crystal & space group & system & functional & density of states at the Fermi level [states/(eV atom)] \\
\hline
Al3Zr & I4/mmm & randomly placed Zr vacancies, D023 structure, 5.8 per 100 lattice sites, or 23% of the Zr sites & DFT (PBEsol) & 0.34 \\